1. bare amorphous HfO2, reaction Ru(tmm)(CO)3 → Ru(tmm)(CO)2* + CO (Ru(tmm)(CO)3 = tricarbonyl(trimethylenemethane)ruthenium), 1.19 nm² cell, gas at 10 Pa: transition-state theory on r2SCAN+rVV10 (remark: this method missed its lab check on sticking probabilities; one patch of a glass that a learned potential made; the adsorbed molecule has a nearly broken bond) log₁₀ of the net reaction rate per surface site (s⁻¹) at 150 °C, side reactions ignored -3.4, log₁₀ of the net reaction rate per surface site (s⁻¹) at 250 °C, side reactions ignored -2.8, log₁₀ of the net reaction rate per surface site (s⁻¹) at 350 °C, side reactions ignored -2.5, log₁₀ of the net reaction rate per surface site (s⁻¹) at 450 °C, side reactions ignored -2.2
2. amorphous SiO2 with 4.1 OH per nm², reaction O-H* + CoCp(CO)2 → O-Co(CO)2* + CpH (CoCp(CO)2 = dicarbonyl(cyclopentadienyl)cobalt) at a full inhibitor layer of bis(dimethylamino)dimethylsilane (bound by SiMe2(NMe2)2 + H* → SiC4H12N* + C2H7N; 2.1 per nm²), less one molecule per cell,, 1.45 nm² cell, gas at 10 Pa: transition-state theory on ωB97M-V//r2SCAN+rVV10 (remark: not checked against measurements; one patch of a glass that a learned potential made; the reference layer relaxed to a lower form; the slab has a lower form; with estimated vibrations) log10 of the first-order rate constant for reaction of the adsorbed species, in s⁻¹, at 250 °C -9.0
3. bare (110) face of tungsten, tricarbonyl(cycloheptatriene)molybdenum adsorbed on a full inhibitor layer of pyridine (bound by pyridine → C5H4N* + ½ H2; 4.7 per nm²), less one molecule per cell,, 1.48 nm² cell: optB88-vdW//r2SCAN+rVV10 (remark: not checked against measurements) molecular ΔE_ads (negative for binding) -1.00 eV
4. bare (100) face of TiN, reaction RuCpEt(CO)2 → Ru(C5H5)(CO)2* + Et* (RuCpEt(CO)2 = dicarbonyl(cyclopentadienyl)(ethyl)ruthenium) at a full inhibitor layer of acetylacetone (enol) (bound by Hacac → C5H7O2* + ½ H2; 3.4 per nm²), 1.78 nm² cell, gas at 10 Pa: transition-state theory on rev-vdW-DF2//r2SCAN+rVV10 (remark: not checked against measurements; from a constrained structure, not a true saddle; its electronic state is in doubt; the final products' energy is unknown; with estimated vibrations) log₁₀ of the net reaction rate per surface site (s⁻¹) at 150 °C, side reactions ignored -56.7, log₁₀ of the net reaction rate per surface site (s⁻¹) at 250 °C, side reactions ignored -45.9, log₁₀ of the net reaction rate per surface site (s⁻¹) at 350 °C, side reactions ignored -38.6
5. bare (101̄0) face of ruthenium, reaction Hf(NMe2)4 → C8H23HfN4* + H* (by C-H scission; Hf(NMe2)4 = tetrakis(dimethylamido)hafnium) at a full inhibitor layer of aniline (bound by aniline → C6H6N* + ½ H2; 3.3 per nm²), 0.92 nm² cell: rev-vdW-DF2//r2SCAN+rVV10 (remark: not checked against measurements; its electronic state is in doubt; r2SCAN+rVV10's magnetism here may be an artefact; the inhibitors move aside, over an unknown barrier) ΔE_rxn (separated reactants → adsorbed products) 0.08 eV
6. bare (111) face of copper, reaction [C8H17O3P]H* + HfCp(NMe2)3 → [C8H17O3P]Hf(C5H5)(NMe2)2* + HNMe2 (HfCp(NMe2)3 = (cyclopentadienyl)tris(dimethylamido)hafnium) at a full inhibitor layer of octylphosphonic acid (bound by OctPO3H2 → PC8H18O3* + ½ H2; 5.4 per nm²), less one molecule per cell,, 1.48 nm² cell, gas at 10 Pa: transition-state theory on optB88-vdW//r2SCAN+rVV10 (remark: not checked against measurements; a structure isn't fully relaxed; from a constrained structure, not a true saddle; the reference layer relaxed to a lower form; the top may be a constrained point on the way into the layer; with estimated vibrations) Arrhenius activation energy Ea with the adsorbed state as initial state, T = 250 °C 4.10 eV, log10 of the first-order rate constant for reaction of the adsorbed species, in s⁻¹, at 250 °C -26.8, log10 of the reaction probability per surface collision at 250 °C -39.1